Computed values

[r²SCAN] Sc2NS (#194): ΔHf = -2.15 eV atom⁻¹